monoclinic CuMo2SbO8 (space group C2/c); r²SCAN; elastic constant (C46): 0.1 GPa